1. LiEuSiO4 (P21/c): DFT-r2SCAN effective density of states at the valence band edge at room temperature 1.5e+21 per cm³, valence-band separation E$_{v1}$ − E$_{v2}$ within the VBM spin channel 0.00 eV, magnitude of the VBM offset between spin channels 0.49 eV
2. AcV$_3$(BO$_3$)$_4$ (R3, rhombohedral): r2SCAN+U effective density of states at the valence band edge at room temperature 1.1e+21 per cm³, valence-band separation E$_{v1}$ − E$_{v2}$ within the VBM spin channel 0.03 eV, magnitude of the VBM offset between spin channels 1.51 eV
3. PbCrF4 (I4/mcm): r2SCAN+U effective density of states at the valence band edge at room temperature 1.4e+21 per cm³, valence-band separation E$_{v1}$ − E$_{v2}$ within the VBM spin channel 0.00 eV, magnitude of the VBM offset between spin channels 2.09 eV
4. C$_{10}$H$_8$Br$_2$Cl$_2$CuN$_2$ (P2$_1$/c, monoclinic): r2SCAN+rVV10 effective density of states at the valence band edge at room temperature 1.1e+21 per cm³, valence-band separation E$_{v1}$ − E$_{v2}$ within the VBM spin channel 0.00 eV, magnitude of the VBM offset between spin channels 0.71 eV